First-principles data

Calculations on Tb2CuGe6 [Amm2] with r2SCAN meta-GGA yield a Tb 5d orbital occupancy per atom of 2.3, a centroid of the occupied Tb 5d PDOS (EF = 0) of -2.93 eV, a Cu 3d orbital occupancy per atom of 9.7, a centroid of the occupied Cu 3d PDOS (EF = 0) of -4.41 eV, a Ge 4s orbital occupancy per atom of 1.4 and a centroid of the occupied Ge 4s PDOS (EF = 0) of -8.83 eV. Calculations on SrRuO₃ [R-3c] with r2SCAN meta-GGA yield a Ru 4d orbital occupancy per atom of 5.9, a centroid of the occupied Ru 4d PDOS (EF = 0) of -4.17 eV, an O 2p orbital occupancy per atom of 5.0 and a centroid of the occupied O 2p PDOS (EF = 0) of -4.47 eV. With r²SCAN+U, we obtain for CaTiF₅ [C2/c] a Ti 3d orbital occupancy per atom of 1.9, a Ti 3d-band center vs. VBM (occupied states) of -3.51 eV, a F 2p orbital occupancy per atom of 5.7 and a F 2p-band center vs. VBM (occupied states) of -5.54 eV. Calculations on Zr₆VBi₂ [P-62m] with r2SCAN meta-GGA yield a Zr 4d orbital occupancy per atom of 3.1, a centroid of the occupied Zr 4d PDOS (EF = 0) of -1.63 eV, a V 3d orbital occupancy per atom of 3.9, a centroid of the occupied V 3d PDOS (EF = 0) of -1.53 eV, a Bi 6s orbital occupancy per atom of 1.6 and a centroid of the occupied Bi 6s PDOS (EF = 0) of -11.79 eV. Calculations on Y2TaPt4Si3 [P-4m2] with r2SCAN meta-GGA yield a Si 3p orbital occupancy per atom of 3.0 and a centroid of the occupied Si 3p PDOS (EF = 0) of -4.10 eV. Calculations on antiperovskite Sc₃InC [Pm-3m] with r2SCAN meta-GGA yield a Sc 3d orbital occupancy per atom of 1.7, a centroid of the occupied Sc 3d PDOS (EF = 0) of -1.87 eV, an In 5s orbital occupancy per atom of 1.2, a centroid of the occupied In 5s PDOS (EF = 0) of -5.70 eV, an In 5p orbital occupancy per atom of 2.9 and a centroid of the occupied In 5p PDOS (EF = 0) of -1.51 eV. Calculations on C15 YbPt₂ with r2SCAN meta-GGA yield an Yb 5d orbital occupancy per atom of 1.9, a centroid of the occupied Yb 5d PDOS (EF = 0) of -3.61 eV, an Yb 4f orbital occupancy per atom of 13.7, a centroid of the occupied Yb 4f PDOS (EF = 0) of -0.29 eV, a Pt 5d orbital occupancy per atom of 8.9 and a centroid of the occupied Pt 5d PDOS (EF = 0) of -3.53 eV. Calculations on Y5Sn3 [I4/mcm] with r2SCAN meta-GGA yield an Y 4d orbital occupancy per atom of 2.0, a centroid of the occupied Y 4d PDOS (EF = 0) of -1.73 eV, a Sn 5s orbital occupancy per atom of 1.3, a centroid of the occupied Sn 5s PDOS (EF = 0) of -7.56 eV, a Sn 5p orbital occupancy per atom of 3.2 and a centroid of the occupied Sn 5p PDOS (EF = 0) of -2.24 eV. With r²SCAN+U+rVV10, we obtain for V₃SI₃Br₄ [Cm] a V 3d orbital occupancy per atom of 3.5, a V 3d-band center vs. VBM (occupied states) of -1.94 eV, a S 3p orbital occupancy per atom of 4.7, a S 3p-band center vs. VBM (occupied states) of -2.40 eV, an I 5p orbital occupancy per atom of 5.2 and an I 5p-band center vs. VBM (occupied states) of -2.17 eV. With r2SCAN meta-GGA, we obtain for Pd2Au2In3 [Cmmm] a Pd 4d orbital occupancy per atom of 9.4, a centroid of the occupied Pd 4d PDOS (EF = 0) of -3.32 eV, an Au 5d orbital occupancy per atom of 9.7, a centroid of the occupied Au 5d PDOS (EF = 0) of -4.77 eV, an In 5s orbital occupancy per atom of 1.1 and a centroid of the occupied In 5s PDOS (EF = 0) of -6.63 eV. Calculations on KPbPuCl₆ [P4₂nm] with r²SCAN+U yield a Pu 5f orbital occupancy per atom of 5.2, a Pu 5f-band center vs. VBM (occupied states) of -0.50 eV, a Cl 3p orbital occupancy per atom of 5.5 and a Cl 3p-band center vs. VBM (occupied states) of -2.52 eV. With r2SCAN meta-GGA, we obtain for LaNi₁₂B₆ [Cmc2₁] a B 2p orbital occupancy per atom of 2.7 and a centroid of the occupied B 2p PDOS (EF = 0) of -4.52 eV. With r²SCAN+rVV10, we obtain for Tl₃I₂Cl [C2/c] a Tl 6s orbital occupancy per atom of 1.9, a Tl 6s-band center vs. VBM (occupied states) of -4.05 eV, a Tl 6p orbital occupancy per atom of 0.9, an I 5p orbital occupancy per atom of 5.2, an I 5p-band center vs. VBM (occupied states) of -1.58 eV and a Cl 3p orbital occupancy per atom of 5.4. Calculations on CsIn₂MoF₈ [P-1] with r²SCAN+U yield a Cs 5p orbital occupancy per atom of 6.0, a Cs 5p-band center vs. VBM (occupied states) of -6.35 eV, an In 5s orbital occupancy per atom of 0.8, an In 5s-band center vs. VBM (occupied states) of -3.90 eV, an In 5p orbital occupancy per atom of 0.8 and an In 5p-band center vs. VBM (occupied states) of -3.37 eV. With r²SCAN+rVV10, we obtain for C₉H₁₂N₂O₄ [Cc] a N 2p orbital occupancy per atom of 3.6 and a N 2p-band center vs. VBM (occupied states) of -6.17 eV. Calculations on Ca₂Au₅Ga₂ [P4/mmm] with r2SCAN meta-GGA yield an Au 5d orbital occupancy per atom of 9.7, a centroid of the occupied Au 5d PDOS (EF = 0) of -4.85 eV, a Ga 4s orbital occupancy per atom of 1.3, a centroid of the occupied Ga 4s PDOS (EF = 0) of -7.24 eV, a Ga 4p orbital occupancy per atom of 2.8 and a centroid of the occupied Ga 4p PDOS (EF = 0) of -3.49 eV. With r2SCAN meta-GGA, we obtain for Nb₂PtZn [Pmmm] a Nb 4d orbital occupancy per atom of 4.5, a centroid of the occupied Nb 4d PDOS (EF = 0) of -2.33 eV, a Pt 5d orbital occupancy per atom of 8.8, a centroid of the occupied Pt 5d PDOS (EF = 0) of -4.25 eV, a Zn 3d orbital occupancy per atom of 9.9 and a centroid of the occupied Zn 3d PDOS (EF = 0) of -7.41 eV. Calculations on Sr2La2MgRu3O12 [P1] with r2SCAN meta-GGA yield an O 2p orbital occupancy per atom of 5.0 and a centroid of the occupied O 2p PDOS (EF = 0) of -4.26 eV. Calculations on SnV(PO₄)₂ [P2₁/m] with r²SCAN+U yield a P 3p orbital occupancy per atom of 1.0, a P 3p-band center vs. VBM (occupied states) of -8.15 eV, an O 2p orbital occupancy per atom of 4.9 and an O 2p-band center vs. VBM (occupied states) of -5.95 eV. With r2SCAN meta-GGA, we obtain for Au4InBi [Cmcm] an Au 5d orbital occupancy per atom of 9.7, a centroid of the occupied Au 5d PDOS (EF = 0) of -4.52 eV, an In 5s orbital occupancy per atom of 1.4, a centroid of the occupied In 5s PDOS (EF = 0) of -5.41 eV, an In 5p orbital occupancy per atom of 2.1 and a centroid of the occupied In 5p PDOS (EF = 0) of -3.67 eV. Calculations on MnNi₆Rh₅ [Immm] with r2SCAN meta-GGA yield a Mn 3d orbital occupancy per atom of 5.6, a centroid of the occupied Mn 3d PDOS (EF = 0) of -2.62 eV, a Ni 3d orbital occupancy per atom of 8.7, a centroid of the occupied Ni 3d PDOS (EF = 0) of -2.28 eV, a Rh 4d orbital occupancy per atom of 8.3 and a centroid of the occupied Rh 4d PDOS (EF = 0) of -3.00 eV. Calculations on VAgGa [P4/nmm] with r2SCAN meta-GGA yield a V 3d orbital occupancy per atom of 4.0, a centroid of the occupied V 3d PDOS (EF = 0) of -1.43 eV, an Ag 4d orbital occupancy per atom of 9.8, a centroid of the occupied Ag 4d PDOS (EF = 0) of -5.13 eV, a Ga 4s orbital occupancy per atom of 1.2 and a centroid of the occupied Ga 4s PDOS (EF = 0) of -7.05 eV. Calculations on Pd2Au6Al [C2/m] with r2SCAN meta-GGA yield a Pd 4d orbital occupancy per atom of 9.4, a centroid of the occupied Pd 4d PDOS (EF = 0) of -2.96 eV, an Au 5d orbital occupancy per atom of 9.7, a centroid of the occupied Au 5d PDOS (EF = 0) of -4.37 eV, an Al 3p orbital occupancy per atom of 2.2 and a centroid of the occupied Al 3p PDOS (EF = 0) of -4.58 eV. Calculations on Sr₂YIn₃ [Cmmm] with r2SCAN meta-GGA yield an Y 4d orbital occupancy per atom of 2.0, a centroid of the occupied Y 4d PDOS (EF = 0) of -2.03 eV, an In 5s orbital occupancy per atom of 1.5, a centroid of the occupied In 5s PDOS (EF = 0) of -5.41 eV, an In 5p orbital occupancy per atom of 2.5 and a centroid of the occupied In 5p PDOS (EF = 0) of -1.61 eV. With r2SCAN meta-GGA, we obtain for Sc₈NiGa₃ [P6₃mc] a Sc 3d orbital occupancy per atom of 1.8, a centroid of the occupied Sc 3d PDOS (EF = 0) of -1.63 eV, a Ni 3d orbital occupancy per atom of 8.8, a centroid of the occupied Ni 3d PDOS (EF = 0) of -2.52 eV, a Ga 4s orbital occupancy per atom of 1.3 and a centroid of the occupied Ga 4s PDOS (EF = 0) of -6.68 eV. With r²SCAN+rVV10, we obtain for C₁₃H₉NO₆ [P-1] a C 2p orbital occupancy per atom of 2.6, a C 2p-band center vs. VBM (occupied states) of -5.13 eV, a H 1s orbital occupancy per atom of 0.6, a H 1s-band center vs. VBM (occupied states) of -5.60 eV, an O 2p orbital occupancy per atom of 4.4 and an O 2p-band center vs. VBM (occupied states) of -3.95 eV. Calculations on Ce₂IrIn₈ [P4/mmm] with r2SCAN meta-GGA yield an In 5s orbital occupancy per atom of 1.1, a centroid of the occupied In 5s PDOS (EF = 0) of -5.49 eV, an In 5p orbital occupancy per atom of 1.9 and a centroid of the occupied In 5p PDOS (EF = 0) of -2.94 eV. With r2SCAN meta-GGA, we obtain for Ca₂Pt₄InAl₃ [P-4m2] a Pt 5d orbital occupancy per atom of 9.2, a centroid of the occupied Pt 5d PDOS (EF = 0) of -3.73 eV, an In 5s orbital occupancy per atom of 1.2, a centroid of the occupied In 5s PDOS (EF = 0) of -6.22 eV, an In 5p orbital occupancy per atom of 2.3 and a centroid of the occupied In 5p PDOS (EF = 0) of -3.61 eV. With r²SCAN+U, we obtain for AgMn(PO₄)₂ [P-1] an O 2p orbital occupancy per atom of 5.0 and an O 2p-band center vs. VBM (occupied states) of -3.05 eV. With r2SCAN meta-GGA, we obtain for Ni₃Rh₃S₈ [R-3m] a Ni 3d orbital occupancy per atom of 8.6, a centroid of the occupied Ni 3d PDOS (EF = 0) of -2.31 eV, a Rh 4d orbital occupancy per atom of 7.8, a centroid of the occupied Rh 4d PDOS (EF = 0) of -3.06 eV, a S 3p orbital occupancy per atom of 4.5 and a centroid of the occupied S 3p PDOS (EF = 0) of -4.29 eV. With r²SCAN+rVV10, we obtain for SbAsTeSe₂ [R3m] a Sb 5s orbital occupancy per atom of 1.9, a Sb 5s-band center vs. VBM (occupied states) of -8.71 eV, a Sb 5p orbital occupancy per atom of 2.5, an As 4s orbital occupancy per atom of 1.9, an As 4s-band center vs. VBM (occupied states) of -10.76 eV and an As 4p orbital occupancy per atom of 2.9. With r2SCAN meta-GGA, we obtain for Ca4CmO(BO3)3 [Cm] an O 2p orbital occupancy per atom of 5.1 and an O 2p-band center vs. VBM (occupied states) of -3.12 eV.